DFT results

* Al2 C1 Nb3 (P4₁32, No. 213), chromium incorporated on the niobium sublattice, doped with 8.33% chromium: PBEsol total spin magnetic moment of the cell 0.952 μB, maximum site-projected spin moment 0.920 μB
* Ruddlesden–Popper Sr₃Ti₂O₇, hafnium incorporated on the strontium sublattice (9-fold site), doped with 16.7% hafnium: MS1 (remark: doubtful: the moment doesn't fit the electron count, so bands are partly filled on this k-mesh) total spin magnetic moment of the cell 1.874 μB, maximum site-projected spin moment 0.650 μB
* Ba2MgGe2O7 (P-421m), Cl substituting for O (next to 1 Ge), 1 in 14: LDA total spin magnetic moment of the cell 0.944 μB, maximum site-projected spin moment 0.320 μB
* Ga4BNP4 (R3m), Pb substituting for Ga (site 4 of 4), 1 in 12: rev-vdW-DF2 (remark: doubtful: the moment doesn't fit the electron count, so bands are partly filled on this k-mesh) total spin magnetic moment of the cell 0.755 μB, maximum site-projected spin moment 0.115 μB
* brownmillerite-type Ca₂Al₂O₅, mercury incorporated on the aluminum sublattice (4-fold site), 1 of 8 replaced: PBEsol (remark: doubtful: the moment doesn't fit the electron count, so bands are partly filled on this k-mesh) total spin magnetic moment of the cell 0.778 μB, maximum site-projected spin moment 0.095 μB
* InGaAl2N4 (Amm2), neutral In vacancy, 32-atom cell: optB88-vdW total spin magnetic moment of the cell 3.001 μB, maximum site-projected spin moment 0.483 μB
* Cl1 I1 (Cmcm, No. 63), tellurium incorporated on the iodine sublattice, 1 of 16 replaced: r²SCAN+rVV10 total spin magnetic moment of the cell 1 μB, maximum site-projected spin moment 0.462 μB
* Gd3 In1 O6 (R3̄, No. 148), thallium incorporated on the indium sublattice (site 2 of 2), 1 of 4 replaced: PBEsol total spin magnetic moment of the cell 84 μB, maximum site-projected spin moment 6.847 μB
* O6 U1 V2 (P3̄1m, No. 162), neutral missing vanadium atom, 27-atom host supercell: HISS total spin magnetic moment of the cell 7 μB, maximum site-projected spin moment 1.396 μB
* ZrVAt6 (P-31m), neutral Zr-on-At antisite, 24-atom cell: MGGAC (remark: doubtful: the run may have ended in a false, metastable or unconverged electronic or spin state) total spin magnetic moment of the cell 9.995 μB
* Cr1 F6 Ge2 (P1̄, No. 2), neutral missing chromium atom, 36-atom host supercell: LDA total spin magnetic moment of the cell 10 μB, maximum site-projected spin moment 3.962 μB
* Al2 Ge1 S1 (I4̄2d, No. 122), arsenic incorporated on the germanium sublattice, 1 of 8 replaced: PBEsol (remark: doubtful) total spin magnetic moment of the cell 0.347 μB, maximum site-projected spin moment 0.004 μB